First-principles data

With r²SCAN, we obtain for the (110) surface of MgNiN (P4/mmm) (11.0 Å film) (remark: doubtful) a largest on-site spin moment of 0.778 Bohr magnetons.

Calculations on a (10-10) slab of hexagonal Hf3PtAl3Ge2 (hafnium platinum aluminum germanide) (P-62m) (slab thickness = 11.7 Å) with HSE06 (remark: doubtful: it includes the strain energy of another functional's geometry) yield a γ_surf of 1.32 J m-2.

Calculations on the (010) surface of Na2HOBr (P21/m) (3.7 Å film) with r2SCAN+D4 (remark: doubtful: this method may have relaxed the cell to another structure than the given one) yield a γ_surf of 0.34 J m-2.

Calculations on the (001) surface of Li3Ba2NbN4 (C2/c) (9.6 Å film) with r2SCAN+SOC yield a computed lowest direct band-gap energy E_dir of 2.010 eV.

With TM, we obtain for trigonal intermetallic Sc3IrGa5 (P31m) a DOS within ~0.4 eV of E_F of 0.366 states/eV per atom.

With rVV10, we obtain for Fe substituting for Zn (site 3 of 4) in MgZn2O3 (Amm2) (1 in 8) a substitution energy of 1.27 eV.

With r2SCAN+rVV10, we obtain for Ga_{Ge} (site 1 of 2) in cubic Fe2AlGe (iron aluminum germanide) (Pm-3m) (1 out of 8) (remark: doubtful: the cells may be in different spin or electronic states, so their differences needn't come from the stated change) a substitution energy of -0.36 eV.

With PBEsol, we obtain for a neutral Pt-on-Cr antisite in CrPt (P4/mmm) (32-atom cell) (remark: not the ground state; doubtful) a DOS within ~0.4 eV of E_F of 0.712 states/eV per atom, a spin polarization near the Fermi level of 16.08 %, a total spin moment per cell of 2.744 Bohr magnetons and a largest on-site spin moment of 2.297 Bohr magnetons.